DFT results

At the PBE0-D3(BJ)/SMD//B3LYP-D4 level, the Ge–H oxidation reaction between GeF3-H and H2O2 in water (stepwise oxidative pathway, 1 M etchant, 3 added explicit waters) (remark: this method missed its lab check; in ωB97M-V/SMD it lies below a neighboring minimum, so is no barrier from that side) shows a Gibbs free energy of the second transition state (H transfer) relative to the separated reactants at 25 °C of 36.7 kJ mol⁻¹.

At the r²SCAN+rVV10//rev-vdW-DF2 level, the reaction cyclo[CCHCHCHCHCH]* → CHCHCHCHCHC* on Al-terminated γ-TiAl(110) (remark: the same calculation in rev-vdW-DF2 missed its lab check; the slab's lower magnetic state isn't used) shows a reaction barrier measured from the adsorbed reactant of 0.56 eV.